solid Ag3(C8H10F3N2)3 (C8H10F3N2 has SMILES CC(C)(C)c1cc(C(F)(F)F)[n-]n1), molecular solid, space group P21/c, 4 f.u. per primitive cell, ordered approximation to the disordered crystal by rev-vdW-DF2 → Ag-N bond length (avg.) 2.080 Å, min. intermol. N-H dist. 2.54 Å, min. intermol. C-H dist. 2.66 Å, min. intermol. F-N dist. 2.93 Å, min. intermol. Ag-Ag dist. 3.29 Å
interstitial H in non-crystalline In-Ga oxide of metal ratio In:Ga = 2:1, simulation cell of 180 atoms, sample ID 4 by HISS + transition-state theory with r²SCAN prefactors (remark: a learned potential made the glass; the activation energy is too high, to judge by measurements) → Arrhenius pre-exponential of the diffusivity as log10(D_0 in cm²/s), q = +1, T = 100–400 °C -1.9
CdTe (F-43m, #216), (100) cleavage, fracture surfaces ending in Te and Cd layers respectively, originally 1.64 Å apart by DFT-r2SCAN (remark: not checked against measurements) → theoretical cohesive strength for rigid-block separation 12.3 GPa, critical opening δ_c at peak cohesive stress 1.05 Å
Si4O5N2 on (001)-oriented Si, Si atom (bonded to 3 O at 1.59 to 1.62 Å and 1 N at 1.70 Å; bonded to the added O; 1.1 Å into the amorphous Si4O5N2 from the interface) at interstitial O (charge 0; 0.5 Å into the Si from the interface) in a stack by r²SCAN ΔSCF on HSE06 geometries (remark: atoms' shifts narrowly missed their lab check; one small model of the interface; the frozen core made Si's shifts 12% too large in test molecules) → Si 2p binding energy shift with respect to the same atom without the defect 0.86 eV
Si0.5Ge0.5(100) with Si–OH and Ge–H on every dimer, alternating sides along the dimer row, F atom (in C4F6; bonded to C; F-C 1.31 Å; one of 3 alike) of reacted hexafluorobutadiene (inserted into a surface Ge-Si bond), surface coverage 0.82 nm⁻² by PBEsol ΔSCF on r²SCAN+rVV10 geometries (remark: its lab check passed, but had no case like this; one random arrangement of the alloy; other products may be lower; less sure, as electrons probably drifted into a level that the hole pulls down) → F 1s core-level binding energy (CLBE, from the surface's pre-adsorption vacuum level, aligned to one measured peak) 692.99 eV
a shorted capacitor of polar (Pca21) Hf0.5Zr0.5O2 (001) between V(111) electrodes, 8 cation planes thick, ordered alloy, bcc V strained to fit the film, abrupt single-domain model, polarization counted from cubic fluorite by LDA on r²SCAN+rVV10 geometries (remark: the same calculation in r2SCAN+rVV10 missed its lab check; an electrode reconstructed; includes any change in the interface's bonding) → Δφ_Bn on switching P from pointing toward the electrode to pointing away from it -0.20 eV
single zirconium adatom at an A-type step, with its square microfacet, on Ru(0001) by DFT-PBEsol (remark: the same calculation in r2SCAN+rVV10 missed its lab check on barriers) → E_a for hopping on the upper terrace 0.321 eV, diffusion barrier for hopping along the lower step edge 0.569 eV, step-edge crossing barrier for a downward hop, referenced to the adatom at the upper edge 0.701 eV, Schwoebel barrier for hopping over the step edge (descent saddle less terrace saddle) 0.848 eV, step-down diffusion barrier via atomic exchange, relative to the upper-edge site 0.431 eV, Ehrlich-Schwoebel (ES) barrier, exchange mechanism, as descent saddle minus terrace saddle 0.578 eV
a single Pd adatom at a close-packed step of Al(100) by DFT-PBEsol → energy change for attachment to the step from the lower terrace, relative to the terrace site -0.254 eV
TaB2 (P6/mmm, #191), vacancy-assisted vanadium migration, replacing tantalum, with a tantalum-site vacancy as its partner by DFT-r2SCAN (remark: not checked against measurements; the ideal crystal is unstable in this method; activation energies built on it missed their lab check) → migration barrier within the (001) plane 5.71 eV, upper bound on the 3D migration barrier 8.32 eV, E_saddle,max (solute hops) − E_min (solute–vacancy pair) 4.02 eV
InGaZnO4 (amorphous, quench rate = 3 K/ps), O atom (neighbours Ga at 1.86 Å (which has 4 O), Ga at 1.87 Å (5 O), In at 2.17 Å (6 O); 2.9 Å from the defect) at an O vacancy holding one H (charge +1; as H on metal; the missing O was bonded to 1 In, 1 Ga and 1 Zn; nearest metals Zn at 1.8 Å, In at 2.0 Å, Ga at 2.5 Å, Ga at 3.3 Å and In at 3.7 Å) by DFT-r2SCAN (remark: not checked against measurements; a learned potential made the glass; without the cell's charged background, about 0.2 eV higher per unit of positive charge; with the core hole its sign may differ) → initial-state contribution to the O 1s binding energy shift from the average over O atoms in the defect-free film -0.21 eV, initial-state oxygen 1s core-electron binding energy minus that of the same atom without the defect 0.20 eV
bare anatase TiO2(101), C atom (in C9H21O3Ti; bonded to 3 H and C; one of 6 alike) of the adsorbed product of the step Ti(OiPr)4 → Ti(OiPr)3* + OiPr*, coverage 0.86 per nm² by HSE06 ΔSCF on r²SCAN+rVV10 geometries (remark: its lab check passed, but had no case like this; the product may have lower forms) → C 1s core-level binding energy (CLBE, from the surface's pre-adsorption vacuum level, aligned to one measured peak) 290.35 eV
HfO2 (Pca21, #29), titanium on the hafnium site neighboring silicon on the hafnium site (Ti_{Hf}–Si_{Hf}), charge -3, spin 3/2, about C1 symmetry, nucleus: O with 3 Hf at 2.07 to 2.18 Å, 4.56 Å from the atom with the most spin by DFT-HSE06 (remark: a state with opposed spins is lower; the ground state is unsure; the electron may be partly the host's own) → l = 1 component of the spin population in the atom's PAW sphere 0.013 electrons
antipolar orthorhombic (Pbca) Hf0.5Zr0.5O2 with Be on 3.12% of the cation sites and compensating vacancies on 1.56% of the O sites, clamped to the polar phase's (001) plane at 0% biaxial strain, in its own lowest orientation, one quasi-random Zr16Hf15BeO63 cell by r²SCAN+rVV10 → Bader charge of Be (average) 1.76 e, Bader charge of Hf (average) 2.73 e, Bader charge of Zr (average) 2.69 e, Bader charge of O (average) -1.36 e
PtAl2 (Fm-3m, #225), phosphorus in an interstitial position (P_{i}), most stable, P-for-Pt kick-out, P surrounded by 8 Al, host Pt relaxed off lattice sites, reservoir P2(g) by RPBE on rescaled r²SCAN geometries (remark: not checked against measurements; the lowest interstitial has a host atom off its site, which may take a high barrier to reach; in the undisturbed crystal it would dissolve less, bind to vacancies much more strongly and perhaps move faster) → E_sol (no ZPE) -0.47 eV, dissolution energy with r2SCAN zero-point correction -0.46 eV
OsSi (Pm-3m), free-standing 1.78 nm thick (111) film, 21 atomic layers, both faces Si-terminated by PBEsol on rescaled r²SCAN geometries (remark: not checked against measurements) → energy per atom relative to the bulk crystal at 0 K (excess atoms referenced to diamond-structure Si) 0.139 eV/atom, E_excess/A_nominal at 0 K (surplus atoms vs. diamond Si) 1.57 J m-2
h-BN (P63/mmc, #194), oxygen on the nitrogen site neighboring oxygen on the nitrogen site (O_{N}–O_{N}), at the measured lattice, charge -1, spin 1/2, about C1 symmetry, nucleus: B with 1 O at 1.40 Å and 2 N at 1.46 to 1.50 Å, 2.14 Å from the atom with the most spin by DFT-HSE06 (remark: in a test radical the isotropic part was over 25% off the all-electron value) → principal ¹¹B hyperfine coupling constant of smallest magnitude -0.99 MHz, intermediate-magnitude principal value of the ¹¹B hyperfine tensor -2.92 MHz, largest-magnitude principal value of A(¹¹B) 18.6 MHz, core-polarization contribution to the ¹¹B isotropic hyperfine coupling constant -9.63 MHz